Task: estimate the GFN1-xTB (tight binding) result for a two-dimensional (2D) nanosheet of ordered W0.5Mo0.5Se2 (+3% biaxial strain in its plane).
Answer: energy relative to the unstrained cell 18.39 meV/atom and mean in-plane stress, positive in tension 2.919 N/m

Task: estimate the GFN1-xTB (tight binding) result for In2PAs in Pm (-0.5% biaxial strain in the (001) plane).
Answer: energy relative to the unstrained cell 0.439 meV/atom and mean in-plane stress, positive in tension -0.493 GPa

Task: estimate the r2SCAN result for KCdSb in P4/nmm, tetragonal (+1.5% uniaxial strain along [110]).
Answer: energy relative to the unstrained cell 0.782 meV/atom and uniaxial stress, positive in tension 0.479 GPa

Task: estimate the GFN1-xTB (tight binding) result for ordered Ga0.8Al0.2N in R3m, rhombohedral (+3.38% shear strain between [1-100] and [0001]).
Answer: energy relative to the unstrained cell 2.165 meV/atom and shear stress 1.599 GPa

Task: estimate the PBE+D3 result for MgCdZnO3 in P3m1, trigonal (+3% uniaxial strain along [0001]).
Answer: energy relative to the unstrained cell 5.694 meV/atom and uniaxial stress, positive in tension 4.810 GPa

Task: estimate the MACE-MPA-0 (machine-learned potential) result for Ba2ZrTiO6 in Pmm2, orthorhombic (+1% biaxial strain in the (010) plane).
Answer: energy relative to the unstrained cell 2.069 meV/atom and mean in-plane stress, positive in tension 2.227 GPa

Q: What does MACE-MPA-0 (machine-learned potential) give for Mn3Fe5 in Cmm2, orthorhombic (+6.75% shear strain between [100] and [001])?
A: The energy relative to the unstrained cell is 20.59 meV/atom and the shear stress is 8.836 GPa.

Q: What does GFN1-xTB (tight binding) give for GeSi5 in P3m1, trigonal (+0.75% biaxial strain in the (0001) plane)?
A: The energy relative to the unstrained cell is 1.335 meV/atom and the mean in-plane stress, positive in tension is 1.272 GPa.